First-principles data

Calculations on Sc in place of one Ir atom 2.2 Å below the stepped Ir(211) surface with rev-vdW-DF2 yield a vertical position of Sc above the clean surface's outermost atoms of -2.20 angstrom, an off-site displacement of Sc of 0.05 angstrom, a distance between Sc and the closest Ir atom of 2.61 angstrom, a net Bader charge of Sc of 1.47 e and a Δr$_{max}$ (host atoms) of 0.05 angstrom.
With PW6B95-D3(BJ)//ωB97X-D3(BJ), we obtain for the gas-phase protolysis Ta(N(CH3)2)5 + HI → Ta(N(CH3)2)4I + HN(CH3)2 (remark: the same calculation in ωB97M-V missed its lab check on transition metals' reaction enthalpies) a reaction enthalpy ΔH$_r$ (298 K) of -93.7 kJ mol⁻¹.
Calculations on one C atom on free-standing monolayer h-BN with a Stone-Wales defect (the relaxed defect's two sides differ, and one is called the upper, at its deepest site) with r2SCAN+rVV10 (remark: bonds of the sheet break open; new bonds form within the sheet; the atom heals the defect; a lower state that displaces an atom of the sheet isn't counted) yield a height h relative to the sheet's mid-plane (positive above) of 1.62 angstrom, a net Bader charge of carbon of -0.25 e, a magnetic moment of C inside the projector-augmented-wave sphere of 0.81 μ_B, a distance from the guest C to the nearest N atom in the sheet of 1.61 angstrom, a distance from the guest C to the nearest B atom in the sheet of 1.81 angstrom and a largest atomic shift in the 2D host lattice of 1.05 angstrom.
Calculations on the pre-reaction complex of the gas-phase oxidative addition Mo(C$_6$H$_6$)(CO)$_2$ + CH$_3$CH$_2$I → Mo(C$_2$H$_5$)(C$_6$H$_6$)I(CO)$_2$ (in the singlet electronic state) with PBE0-D3(BJ)//ωB97X-D3(BJ) (remark: not checked against measurements) yield an enthalpy change from the free reactants at 298 K of -113.1 kJ mol⁻¹.
With RPBE, we obtain for S diffusion along the Σ11 (113)[1-10] symmetric tilt grain boundary in fcc Au (remark: the same calculation in r2SCAN missed its lab check) a relative energy of substitutional S, referenced to the most stable S state there of 0.05 eV, an E(S_Au + V_Au pair) − E(most stable S state there) of 0.00 eV and a S interstitial(cy) energy relative to the S ground-state configuration there of 0.55 eV.
Calculations on an In atom (neighbours O at 2.10, 2.17, 2.17, 2.23 and 2.23 Å; H at 1.92 Å; nearest metal In at 3.15 Å; 1.92 Å from the defect) at an O vacancy holding one H (charge +1; as H on metal; the missing O was bonded to 3 In and 1 Ga; nearest metals In at 2.1 Å, Ga at 2.2 Å, In at 2.2 Å, In at 2.5 Å and In at 3.4 Å) in amorphous ternary oxide containing indium and gallium in a mole ratio of 3 to 1 with HSE06 on r2SCAN geometries (remark: such values missed their lab check, which had only other elements; a learned potential made the glass) yield a ¹¹⁵In nuclear quadrupole coupling constant (C_Q) of 133 MHz and a quadrupole asymmetry parameter η of 0.69.
With r2SCAN+rVV10, we obtain for a surface Cu atom (bonded to 9 Cu, and to N of the adsorbate; 0.2 Å above the adsorbate-free surface's top heavy atom; one of 4 alike) beside the adsorbed product of the step Ti(NMe2)3* → Ti(NMe2)2* + NMe2* (earlier: Ti(NMe2)4 dissociates at its bond to NMe2) on bare Cu(111) (coverage 1.14 per nm²) (remark: the product may have lower forms) a shortest Cu-Cu bond distance of 2.50 angstrom, a Cu-Cu bond length (max) of 2.68 angstrom and a Cu(surface)-N(adsorbate) bond distance of 2.02 angstrom.
With r2SCAN+rVV10, we obtain for the etch reaction LaCl3(s) + iPrOH(g) → LaCl2(OiPr)(g) + HCl(g) of crystalline LaCl$_3$ (P63/m) an overall reaction energy per atom removed of 3.91 eV.
Calculations on a 4-atom W cluster on bare monoclinic ZrO2(-111) (lowest form found, unreacted with the surface) with PBEsol (remark: the same calculation in r2SCAN+rVV10 missed its lab check; rests on an intact structure that is metastable against reacting with the surface) yield a binding energy per atom relative to isolated adatoms (positive = bound) of 2.57 eV, a reaction energy for cluster(N) → cluster(N−1) + isolated adatom, all adsorbed of 3.79 eV and a fragmentation energy into adsorbed clusters of 2 and 2 atoms of 4.43 eV.
With r2SCAN, we obtain for NiGe (nickel monogermanide) (No. 62) (MnP structure with b < a < c, under uniaxial tensile stress in the [001] direction) (remark: not checked against measurements) an engineering tensile strain at peak stress of 8.5 %.
Calculations on Ca on Hf's site next to a vacancy of O in monoclinic HfO2 (P21/c) (charge -1, spin 1/2, on the O site with 3 Hf at a mean 2.08 Å, about C1 symmetry, nucleus: Hf with 7 O at 2.04 to 2.25 Å, 3.38 Å from the atom with the most spin) with HSE06 (remark: hardly checked against measurements for such a metal; the orbital term is left out, and may be large; the isotropic part lacks core polarization) yield a ¹⁷⁷Hf principal hyperfine coupling constant (smallest in magnitude) of 17.1 MHz, a principal component of A(¹⁷⁷Hf) with the second-largest magnitude of 17.8 MHz and a largest-magnitude principal value of the ¹⁷⁷Hf hyperfine tensor of 18.9 MHz.
Calculations on w-ZnS:Ca with Ca at 25% of cation sites (fully relaxed, single Zn$_{36}$Ca$_{12}$S$_{48}$ SQS) with HSE06 (remark: not checked against measurements) yield a square of the thickness-mode electromechanical coupling factor k$_t$ of 11.0 %.
With r2SCAN+rVV10, we obtain for SF$_6$/In$_{0.5}$Ga$_{0.5}$As(110), clean surface (0.69 intact molecules per nm²) (remark: the alloy is an ordered stand-in; at best metastable, as a reacted form is lower in r2SCAN+rVV10) a distortion energy of the surface on adsorption of 0.00 eV, a ΔE$_{def}$ of the adsorbate of 0.01 eV, an interaction energy of the strained adsorbate and surface in the distortion/interaction analysis of -0.31 eV and a nonlocal dispersion contribution to the adsorption energy of -0.21 eV.
Calculations on polar orthorhombic (Pca21) ZrO2 with Ca on 6.25% of the cation sites and compensating vacancies on 3.12% of the O sites ((001) film at 0% biaxial strain, one quasi-random Zr30Ca2O62 cell, single domain, axis 1 the long one and 3 along the polarization as counted from fluorite) with r2SCAN+rVV10 (remark: the polar phase is strongly distorted) yield a clamped-ion piezoelectric coefficient e33 of 0.43 C/m2, an ion-relaxation contribution to e33 of -0.24 C/m2 and a clamped-ion elastic constant C33 of 440 GPa.
Calculations on the formation of 2 SiH$_3$* from Si$_2$H$_6$* on Ru(0001) with acac preadsorbed at an areal density of 2.5 nm⁻² (1.59 nm² cell, acac: acetylacetonate) with harmonic transition-state theory on r2SCAN+rVV10//rev-vdW-DF2 (remark: the same calculation in rev-vdW-DF2 missed its lab check on clean surfaces' barriers; any barrier to entering the layer is left out) yield a log10 of the reactive uptake coefficient at 300 °C, excluding site blocking by the layer of 0.0.
With dielectric-dependent r2SCAN hybrid on r2SCAN geometries, we obtain for Si interstitial at the 90° Shockley partial dislocation in Si (elemental silicon) (No. 227) (Burgers vector 1/6⟨112⟩, line along ⟨110⟩, glide plane (111), core structure: glide set, with the single-period reconstruction, one defect per 15.4 Å of line) (remark: the same calculation in r2SCAN missed its lab check; may include the metastable core's own relaxation) a defect–dislocation binding energy at midgap E$_F$, q = 0 at the core and q = +2 in the bulk, positive for attraction of 2.09 eV.
Calculations on the V_PH complex close to the In$_{0.5}$Ga$_{0.5}$As(pseudomorphic)/InP(001) interface (d$_{int}$ = 2.3 Å (in InP, from interface #1)) with TASK (remark: one site in one model; a metastable level in HSE06; the same calculation in HSE06 missed its lab check) yield a +2/+1 trap level above the In$_{0.5}$Ga$_{0.5}$As valence band edge of 0.35 eV.
Calculations on a surface O atom (bonded to Si, and to B of the adsorbate; 0.3 Å below the adsorbate-free surface's top heavy atom) beside the adsorbed product of the step O-H* + B(OEt)3 → O-B(OEt)2* + EtOH on α-cristobalite SiO$_2$(101) surface with 4.9 single silanol groups per nm² (surface coverage 0.61 nm⁻²) with r2SCAN ΔSCF on r2SCAN+rVV10 geometries (remark: its lab check passed, but had no case like this; the product may have lower forms) yield an E$_B$(O 1s) (adsorbate-free surface E$_{vac}$ = 0, calibrated to one experimental line) of 538.04 eV, an oxygen 1s core-electron binding energy shift (ΔCEBE) from the same level in the substrate of 0.07 eV, an O 1s initial-state shift vs. the substrate line of -0.03 eV and a final-state (screening) contribution to the O 1s binding energy shift from the substrate line of 0.10 eV.
With r2SCAN+rVV10 with HSE06 band edges, we obtain for a C interstitial ($\mathrm{C_{i}}$) in Bi$_3$SbTe$_6$ (No. 166) (alloy with ordered site occupancies) (remark: a lower state may be missing; spin-orbit coupling matters here, and is left out; this method missed its lab check) a transition level ε(1+/0) measured from the VBM of 0.16 eV, a donor ionization energy (1+/0) of 0.54 eV, a transition level ε(0/2-) measured from the VBM of 0.25 eV and a transition level ε(0/2-) measured down from the CBM of 0.45 eV.
Calculations on an O atom (neighbours Zn at 1.94 Å (which has 4 O), Zn at 1.96 Å (4 O), Zn at 1.99 Å (4 O), Zn at 2.00 Å (4 O)) in amorphous phase of In-Ga-Zn-O with 5:1:6 cation stoichiometry (pristine, quenched model 6, 1 eV broadening, energies calibrated against the measured ZnO peak) with r2SCAN with a full core hole (remark: not checked against measurements; a learned potential made the glass) yield a maximum cross-section σ$_{max}$ of the 1st of 3 O K-edge absorption peaks of 1.14 Mb, a cross section at the 2nd of 3 maxima in the O K-edge NEXAFS of 0.88 Mb and a maximum cross-section of the 3rd of 3 peaks in the O K-edge absorption spectrum of 0.42 Mb.
With HSE06, we obtain for Mn on Ga's site next to Sn on Ga's site in wurtzite GaN (P63mc) (charge +1, spin 2, about C1 symmetry, nucleus: Mn with 4 N at 1.94 to 2.06 Å, part of the defect and with the most spin) (remark: transition-metal guests' couplings missed their lab check; the orbital term is left out, and may be large) a ⁵⁵Mn isotropic hyperfine coupling constant of -92.6 MHz and a uniaxial hyperfine parameter b of manganese-55 (defined by A∥ = a + 2b) of 23.7 MHz.
Calculations on an N atom (bonded to 2 C and Si, and to Si of the surface; one of 2 alike) of intact adsorbed SiH2(NEt2)2 on bare CoSi2(111), ending in a Si-Co-Si trilayer (coverage 0.91 per nm²) with r2SCAN ΔSCF on r2SCAN+rVV10 geometries (remark: not checked against measurements; partly dissociated, with a bond stretched by over 18%; at best metastable, as a reacted form is lower) yield a core-level N 1s binding-energy shift (relative to N bonded to 2 C and Si in gaseous SiH2(NEt2)2, after adding the adsorbate-free surface's work function) of 0.19 eV.
With r2SCAN, we obtain for an O atom (bonded to 3 In and 1 Zn; 3.06 Å from the defect) at an O vacancy holding two H (charge +2; as one H on metal and a hydroxyl; the missing O was bonded to 3 In and 1 Zn; nearest metals In at 2.1 Å, In at 2.2 Å, Zn at 2.7 Å, In at 2.7 Å and Zn at 2.9 Å) in amorphous phase of In-Ga-Zn-O with 3:1:1 cation stoichiometry (remark: such values missed their lab check; a learned potential made the glass) a ¹⁷O NMR quadrupolar coupling parameter C_Q of 1.46 MHz and a quadrupole asymmetry parameter η of 0.67.
Calculations on interstitial N near the interface of HfO2/SiO2 on Si(001) (model 2) (0.3 Å into the amorphous SiO2 from interface 3, the second interface of SiO2 with HfO2, bonded to 1 Hf + 1 O + 1 Si at charge 0, bonded to 1 O + 2 Si at charge -1, Fermi level at the VBM of Si, against N2 molecules) with HISS (remark: one site in one model; its depth differs with its charge; not checked against measurements) yield a defect formation energy in charge state -1 of 3.47 eV.
With r2SCAN + T-matrix and Boltzmann transport, we obtain for Nb substituting for Ga (NbGa) in ZnInGaO$_4$ (IGZO) (No. 160) (modeled as ordered, q = +2 defects at 1E20/cm³, no phonon scattering by electrons or holes) (remark: this method missed its lab check on dopants that give free carriers; the defect's scattering is probably a little low; the real, disordered material conducts heat much less well) a mean defect-induced phonon scattering rate at 1.5 THz of 1.1 ns⁻¹.
With HSE06 on r2SCAN+rVV10 geometries, we obtain for polar orthorhombic (Pca21) Hf$_{0.5}$Zr$_{0.5}$O$_2$ with Ca on 6.25% of the cation sites and compensating vacancies on 3.12% of the O sites ((001) film, 0% biaxial strain, one Hf$_{15}$Zr$_{15}$Ca$_2$O$_{62}$ SQS, lowest-barrier unconstrained switching path found, 32 f.u.) a computed E$_{gap}$ (at the transition state) of 5.23 eV.
Calculations on the reaction AlI3* → AlI2* + I* on Al/Co-terminated CoAl(110) precovered with 3.3 CH2CHCH2 per nm² (0.91 nm² cell) with harmonic transition-state theory on optB88-vdW//rev-vdW-DF2 (remark: the same calculation in rev-vdW-DF2 missed its lab check on clean surfaces' barriers; the barrier may be too high, as the path starts above the reactants' lowest state; the saddle has no imaginary mode on a rigid slab; may be too fast, as any rise to the separated fragments isn't counted) yield a log₁₀ of the forward rate constant k$_f$ (s⁻¹) at 200 °C of -2.8, a log₁₀ of the forward rate constant k$_f$ (s⁻¹) at 300 °C of -0.3, a log₁₀ of the forward rate constant k$_f$ (s⁻¹) at 400 °C of 1.5 and a log10 of the reactive uptake coefficient at 300 °C, excluding site blocking by the layer of -1.7.
Calculations on a Ga atom (bonded to 4 O; 3.62 Å from the defect) at an O vacancy holding one H (charge +1; as H on metal; the missing O was bonded to 3 Ga; nearest metals Ga at 1.7 Å, Ga at 2.1 Å, Ga at 3.0 Å, Ga at 3.0 Å and Zn at 3.1 Å) in amorphous ternary oxide containing gallium and zinc in a mole ratio of 2 to 1 with r2SCAN (remark: not checked against measurements; a learned potential made the glass; without the cell's charged background, about 0.2 eV higher per unit of positive charge; with the core hole its sign may differ) yield an initial-state contribution to the Ga 1s binding energy shift from the average over Ga atoms in the defect-free film of 0.19 eV and an initial-state chemical shift of the Ga 1s XPS binding energy from the same atom's defect-free value of -0.10 eV.
Calculations on a gas-phase ligand-exchange intermediate (reactants VCl$_4$ + AlI$_3$, products VCl$_3$I + AlClI$_2$) (doublet, with both the old and the new bonds, off the path) with ωB97M-V//ωB97X-D3(BJ) (remark: not checked against measurements) yield an enthalpy change from the free reactants at 298 K of -40.1 kJ mol⁻¹.
Calculations on the first activated complex in the rupture of the Si-O bond of the SiO$_2$ model cluster SiF$_3$-OSi(OH)$_3$ by H2O in aqueous medium (6 further explicit waters, in pure water, associative path; at this point: Si-O forms) with ωB97M-V/SMD//B3LYP-D4 yield a Si-O Wiberg bond order (bond to the leaving group) of 0.76, an IAO charge on the central Si atom of 2.08 e, a charge of the departing O atom in the intrinsic atomic orbital basis of -1.02 e and a Wiberg bond index of the forming Si–O bond of 0.22.
With LDA, we obtain for a 5-layer stack of MoSe2 in AbA BcB CaC AbA CaC stacking (sites lettered from the bottom, anions in capitals) (remark: not checked against measurements; the LDA lacks long-range dispersion) a binding energy per pair of adjacent layers of 12.87 meV/Å^2.
With HSE06 on r2SCAN geometries, we obtain for 3C-SiC (F-43m) with Pb on 1.56% of the Si sites (7.6×10²⁰ cm⁻³) (periodic array of neutral dopants, at the undoped r2SCAN lattice, no spin-orbit coupling) (remark: this method missed its lab check) a computed bandgap shift upon doping, measured between the host-like band edges of -0.016 eV.